a-InZnO (In:Zn = 1:5), Zn atom (bonded to 4 O at 1.97 to 2.06 Å), defect-free, quenched sample 5 by DFT-r2SCAN (remark: such values missed their lab check; a learned potential made the glass) → zinc-67 quadrupolar coupling C_Q -7.6 MHz, η (EFG) 0.62
a-GaZnO (Ga:Zn = 1:1), Zn atom (bonded to 3 O; to 4 O without the defect; 2.93 Å from the defect) at an O vacancy (charge +2; the missing O was bonded to 1 Ga and 2 Zn; nearest metals Ga at 2.3 Å, Zn at 2.4 Å, Zn at 2.9 Å, Ga at 2.9 Å and Ga at 3.1 Å) by HSE06 on r2SCAN geometries (remark: such values missed their lab check; a learned potential made the glass) → zinc-67 quadrupolar coupling C_Q 50.2 MHz
a-GaZnO (Ga:Zn = 1:5), Zn atom (bonded to 4 O; 2.58 Å from the defect) at an O vacancy holding two H (charge +2; as one H on metal and a hydroxyl; the missing O was bonded to 1 Ga and 3 Zn; nearest metals Ga at 1.8 Å, Zn at 1.9 Å, Zn at 2.5 Å, Ga at 3.2 Å and Zn at 3.2 Å) by LAK on r2SCAN geometries (remark: such values missed their lab check; a learned potential made the glass) → zinc-67 quadrupolar coupling C_Q 17.3 MHz
amorphous In-Ga-Zn oxide (In:Ga:Zn = 1:1:4), Zn atom (with a share of the trapped electrons; neighbours O at 1.97, 2.09 and 2.11 Å; nearest metal Zn at 2.42 Å; 1.53 Å from the defect) at an O vacancy with one H 4.2 Å away (charge -1; as H on metal; the missing O was bonded to 4 Zn; the metals nearest to the vacant site are Zn at 1.5 Å, Zn at 1.7 Å, In at 2.1 Å, Zn at 2.7 Å and Zn at 3.3 Å) by DFT-r2SCAN (remark: such values missed their lab check; a learned potential made the glass; it may ionize in a larger cell; metals trap two of the electrons, and in HSE06 such forms are almost never as stable as charge +1) → zinc-67 quadrupolar coupling C_Q 13.2 MHz, η (EFG) 0.65